Calculated properties

| formula | case | theory | remark | sample-to-sample standard deviation of the lowest-energy-site formation energy, charge state +2 [eV] | sample-to-sample standard deviation of the lowest-energy-site formation energy, charge state 0 [eV] |
|---|---|---|---|---|---|
| an O vacancy in amorphous InGaZnO4 of low density (4.75 g/cm³) | Fermi level at the conduction band minimum, against ½O2 | HISS | a learned potential made the glass; not checked against measurements | 0.15 | 0.11 |